Computed values

With RPBE at r2SCAN's lattice, we obtain for the (C(i)–B(Si)) defect complex in elemental silicon (charge +1, C3v symmetry, local vibrational mode: the highest of 2, mainly a stretch of C-B) (remark: the structure may be metastable in r2SCAN) a harmonic vibrational frequency (64-site supercell, single k-point) of 1376 cm-1. Calculations on the band of the antisymmetric C-H stretch of CH3 bonded to N (mixed with the antisymmetric C-H stretch of CH3 bonded to Si; the lower in wavenumber of 2 such; one mode per cell) at the reacting site before the step O-H* + O-SiMe2(NMe2)* → (O)2SiMe2* + HNMe2 (earlier: SiMe2(NMe2)2 binds at O-H and loses NMe2 as HNMe2) on amorphous SiO2 with 4.1 OH/nm² (simulation cell of 1.5 nm²) with PBEsol (remark: such values missed their lab check in r2SCAN+rVV10; one small patch, and a learned potential made the glass) yield a harmonic frequency ω of 3033 cm-1.